First-principles data

## La2Ta2O7F2 (C2/m), at 300 K
r2SCAN meta-GGA results
phonon frequency at which cumulative κ_lat reaches 50% of the total: 66 cm-1
phonon frequency at which cumulative κ_lat reaches 90% of the total: 246 cm-1

## CaSr3S4 (P4/mmm), T/K = 600
r²SCAN+rVV10 results
phonon frequency at which cumulative κ_lat reaches 50% of the total: 61 cm-1
phonon frequency at which cumulative κ_lat reaches 90% of the total: 127 cm-1